r2SCAN + T-matrix and Boltzmann transport run on 4H-silicon carbide [P6_3mc], Na at the Si position, 4H structure, k site of the Si sublattice, defect charge -3, 1e20 defects per cm³, phonon-carrier scattering excluded (remark: this method missed its lab check on dopants that give free carriers; the defect's scattering is probably a little low) finished: lattice thermal conductivity perpendicular to the c axis at room temperature = 236 W/mK, κph(300 K) along c = 201 W/mK